{"formula": "MoNi9Sb2", "sg": "P4/mmm", "xc": "MACE-MPA-0 (machine-learned potential)", "average volume per atom [A^3/atom]": 12.7}
{"formula": "LaNa2BiS4", "sg": "P-1", "case": "-2% uniaxial strain along [001]", "xc": "r²SCAN", "mh* (harmonic average over directions) [m_0]": 0.992, "strain energy per atom [meV/atom]": 2.089, "uniaxial stress σ (positive in tension) [GPa]": -1.351}